{"formula": "Ba2FeNbO6", "sg": "P4/mmm, No. 123", "xc": "MACE-MPA-0 (machine-learned potential)", "remark": "not the ground state", "K_0 [GPa]": 138}
{"formula": "PbSe5Sn4", "sg": "I4/mmm, No. 139", "xc": "MACE-MPA-0 (machine-learned potential)", "K_0 [GPa]": 47}
{"formula": "ordered ZnSn0.5Ge0.5O3", "sg": "R3, No. 146", "xc": "rigid-ion Morse (force field)", "K_0 [GPa]": 165}
{"formula": "half-Heusler LiSbZn", "xc": "PET-MAD-S 1.6 (machine-learned potential)", "K_0 [GPa]": 43}
{"formula": "Ga2Al4As2PSb3", "sg": "Pm", "xc": "GGA-PBEsol", "K_0 [GPa]": 62}
{"formula": "Cu2ScGaO4", "sg": "P-3m1", "xc": "GGA-PBEsol", "K_0 [GPa]": 154}
{"formula": "Hg2Te3Zn", "sg": "Imm2, No. 44", "xc": "Stillinger-Weber (force field)", "K_0 [GPa]": 45}
{"formula": "As2In6P3Sb", "sg": "P31m, No. 157", "xc": "r2SCAN+rVV10", "K_0 [GPa]": 62}
{"formula": "AuIn4", "sg": "C2/m, No. 12", "xc": "PET-OMat-S (machine-learned potential)", "K_0 [GPa]": 36}
{"formula": "ordered W0.5Mo0.5Se0.5S1.5", "sg": "P3m1, No. 156", "xc": "MACE-MPA-0+D3(BJ) (machine-learned potential)", "K_0 [GPa]": 66}
{"formula": "ordered SnTe0.75S0.25", "sg": "Pm-3m, No. 221", "xc": "r²SCAN", "K_0 [GPa]": 46}
{"formula": "α-Al2O3", "sg": "R-3c, No. 167", "xc": "r2SCAN+rVV10", "K_0 [GPa]": 260, "experimental value": "bulk modulus = 252 GPa (corundum)"}
{"formula": "La6PbSn", "sg": "P4/mmm", "xc": "GGA-PBE", "K_0 [GPa]": 41}
{"formula": "Al2PAs", "sg": "R3m", "xc": "SevenNet-l3i5 (machine-learned potential)", "K_0 [GPa]": 77}
{"formula": "Sn3Si2C4Ge", "sg": "P1", "xc": "PET-OMat-S+D3(BJ) (machine-learned potential)", "K_0 [GPa]": 130}
{"formula": "Ge2NiRu", "sg": "Pmc21, No. 26", "xc": "MACE-MPA-0 (machine-learned potential)", "K_0 [GPa]": 137}
{"formula": "AsCo2", "sg": "Pnma, No. 62", "xc": "PET-OMat-S (machine-learned potential)", "K_0 [GPa]": 142}
{"formula": "rock-salt PY", "sg": "Fm-3m, No. 225", "xc": "PET-OMat-S (machine-learned potential)", "K_0 [GPa]": 82}
{"formula": "N2ScY", "sg": "C2/m, No. 12", "xc": "GGA-PBEsol", "K_0 [GPa]": 184}
{"formula": "InNaS2", "sg": "R-3m, No. 166", "xc": "PET-OMat-S (machine-learned potential)", "K_0 [GPa]": 47}
{"formula": "AgAuNa6O4", "sg": "Cmmm, No. 65", "xc": "MACE-MPA-0 (machine-learned potential)", "K_0 [GPa]": 36}
{"formula": "Al6AsN4P", "sg": "Cm, No. 8", "xc": "MACE-MPA-0 (machine-learned potential)", "K_0 [GPa]": 143}
{"formula": "Ag2Cu2In3Sn", "sg": "Pmm2, No. 25", "xc": "PET-OMat-S (machine-learned potential)", "K_0 [GPa]": 59}
{"formula": "ordered Si0.5Ge0.5S2O6", "sg": "P-1, No. 2", "xc": "SevenNet-l3i5 (machine-learned potential)", "K_0 [GPa]": 36}
{"formula": "ordered Sn0.5Si0.5O2", "sg": "C2221, No. 20", "xc": "SevenNet-0 (machine-learned potential)", "K_0 [GPa]": 8}
{"formula": "ordered Si0.25Ge0.75", "sg": "P-4m2, No. 115", "xc": "GFN1-xTB (tight binding)", "K_0 [GPa]": 73}
{"formula": "Al3CdMg3", "sg": "Cm, No. 8", "xc": "PET-OMat-S (machine-learned potential)", "K_0 [GPa]": 47}
{"formula": "AlSi3Ti4", "sg": "Pm, No. 6", "xc": "SevenNet-0 (machine-learned potential)", "K_0 [GPa]": 130}
{"formula": "Al", "xc": "EAM (force field)", "K_0 [GPa]": 81, "experimental value": "bulk modulus = 70 GPa (typical value)"}
{"formula": "YInSiGeO7", "sg": "P1", "xc": "MACE-MPA-0 (machine-learned potential)", "K_0 [GPa]": 126}
{"formula": "AlAsCa", "sg": "P3m1, No. 156", "xc": "PET-MAD-S 1.6 (machine-learned potential)", "K_0 [GPa]": 50}
{"formula": "ordered CuS0.5Se0.5", "sg": "P3m1, No. 156", "xc": "PET-MAD-S 1.6 (machine-learned potential)", "K_0 [GPa]": 72}